Within r2SCAN+rVV10, SOCl₂ on H-covered Ru(0001) (θ_H = 1 ML, fcc hollows) (coverage 0.99 per nm², intact) is found to have a shortest non-bonded adsorbate S to surface Ru distance of 3.42 Å, a largest Δr(S–Cl) upon adsorption of 0.012 Å and a largest Δr(S–O) upon adsorption of 0.000 Å.